Calculated properties

Compound	Symmetry	Theory	Remark	B/G ratio	Longitudinal elastic wave velocity (v_l) [km s⁻¹]	S-wave velocity V_S [km s⁻¹]	Average acoustic velocity [km s⁻¹]	θ_D [K]	Theoretical minimum κ_L [W/m·K]
Ti3Fe2Ru	P4/mmm	r2SCAN	metallic, and in good metals electrons carry most of the heat	1.62	6.32	3.68	4.08	511	1.3
C14H16CdN2O6	P2_1/c	r2SCAN+rVV10	-	3.41	3.67	1.69	1.90	269	0.88